DFT results

Li3Be2ZnAs3 [P3m1] | r²SCAN | electronic permittivity by r2SCAN 8.68
La$_4$RuCI$_2$ [P-3m1, #164] | r²SCAN | magnetic moment 0.0 μB per atom
GdBiFe$_2$O$_6$ [Pmn2$_1$, #31] | r²SCAN (remark: the magnetic order is undecided) | magnetic moment 0.0 μB per atom
AgInTeSe [Cc, #9] | Meep, on r2SCAN+rVV10 with the gap of HSE06 | wire-grid extinction ratio at 248 nm 61.3 dB | wire-grid transmittance at 248 nm 41 %
MgGaF3 [Pm-3m], (211) surface | r²SCAN (remark: perhaps lowered by a distortion) | surface energy 0.4 J/m²
Rb$_7$NbBi$_2$Sb$_2$ [Pmn2$_1$, #31] | r2SCAN+rVV10 | formation energy -0.5 eV per atom
Ba$_2$CaSb$_2$ [Pnma, #62], temperature: 300 | r2SCAN+rVV10 | lattice thermal conductivity along c at 300 K by the Boltzmann equation in r2SCAN 0.51 W/(m K)
ZnHf$_2$Zr$_3$Ta$_2$O$_{16}$ [P-1, #2] | r²SCAN | bulk modulus 207 GPa